monoclinic Zr$_{2}$Ti$_{3}$Ni$_{2}$ in No. 12 was studied in AM05, where its density of states within about 0.4 eV of the Fermi level equals 1.196 states/eV per atom.